First-principles data

With Tersoff (force field), we obtain for SiGe (Pmma) an average volume per atom of 21.3 Å3/atom.
With GGA-PBEsol, we obtain for Al<sub>2</sub>PAs (R3m) (at 3 GPa) an a of 3.895 Å, a c lattice constant of 19.09 Å, a density of 3.174 g/cm^3, a mean nearest-neighbour (NN) spacing of 2.365 Å, a shortest P–neighbor distance in the first coordination shell of 2.344 Å and a d<sub>max</sub> from P to its first coordination shell of 2.367 Å.